Calculated properties

| formula | space group | system | theory | result |
|---|---|---|---|---|
| MnCu2P2 | P-4m2 | double counting: fixed, kelvin: 600 | PBEsol+DMFT at 600 K with a fixed double counting, paramagnetic | paramagnetic DMFT band gap 0.0 eV; max. long-lived local moment m_z (DMFT, PM phase) 3.4 μ_B; largest DMFT instantaneous on-site magnetic moment (z component) 3.59 μ_B |
| Ti6CuGe | Pm-3 | double counting: fixed, kelvin: 600 | PBEsol+DMFT at 600 K with a fixed double counting, paramagnetic | paramagnetic DMFT band gap 0.0 eV; DFT+DMFT mass enhancement factor 1.2; DMFT Sommerfeld coefficient per mole of formula units 12.2 mJ/(mol K²); max. long-lived local moment m_z (DMFT, PM phase) 0.2 μ_B; largest DMFT instantaneous on-site magnetic moment (z component) 1.67 μ_B |
| CaCu5-type ThFe5 | - | double counting: fixed, kelvin: 600 | PBEsol+DMFT at 600 K with a fixed double counting, paramagnetic | paramagnetic DMFT band gap 0.0 eV; DFT+DMFT mass enhancement factor 3.5; DMFT Sommerfeld coefficient per mole of formula units 156.8 mJ/(mol K²); max. long-lived local moment m_z (DMFT, PM phase) 1.6 μ_B; largest DMFT instantaneous on-site magnetic moment (z component) 2.28 μ_B |
| KCrTe2 | R-3m | double counting: following, kelvin: 600 | PBEsol+DMFT at 600 K, paramagnetic | paramagnetic DMFT band gap 0.6 eV; max. long-lived local moment m_z (DMFT, PM phase) 3.4 μ_B; largest DMFT instantaneous on-site magnetic moment (z component) 3.63 μ_B |